DFT results

crystal; symmetry; system; method; isotropic ¹⁷O hyperfine coupling a [MHz]; axial ¹⁷O hyperfine coupling b (A∥ = a + 2b) [MHz]; quadrupole coupling eQVzz/h of ¹⁷O [MHz]; net spin on the atom (in its Voronoi cell) [electrons]
monoclinic HfO2; P21/c; Ag on Hf's site, charge 0, spin 1/2, about C1 symmetry, nucleus: O with 2 Hf at 2.07 to 2.10 Å and 1 O at 2.36 Å, with the most spin; DD-PBE0 on HSE06 geometries; -42.5; -117; -13.0; 0.765